Simulation summary

* amorphous SiO2 with 4.1 OH/nm², reaction O-H* + WF6 → O-WF5* + HF at a full inhibitor layer of acetic acid (bound by AcOH + OH* → C2H3O2* + H2O; 3.4 per nm²), less one molecule per cell,, 1.45 nm² cell: r²SCAN+rVV10 (remark: one patch of a glass that a learned potential made; the slab has a lower form) H–F distance between the reacting atoms in the transition state 1.07 angstrom, W–O distance between the reacting atoms in the transition state 2.03 angstrom, O–H distance between the reacting atoms in the transition state 1.32 angstrom, W–F distance between the reacting atoms in the transition state 2.17 angstrom
* amorphous Al2O3 with 7.2 OH/nm², reaction O-H* + MoOF4 → O-MoOF3* + HF at a full inhibitor layer of acetic acid (bound by AcOH + OH* → C2H3O2* + H2O; 5.4 per nm²), less one molecule per cell,, 1.11 nm² cell: r²SCAN+rVV10 (remark: one patch of a glass that a learned potential made; the reference layer relaxed to a lower form; the slab has a lower form) H–F distance between the reacting atoms in the transition state 1.10 angstrom, Mo–O distance between the reacting atoms in the transition state 2.08 angstrom, O–H distance between the reacting atoms in the transition state 1.27 angstrom, Mo–F distance between the reacting atoms in the transition state 2.22 angstrom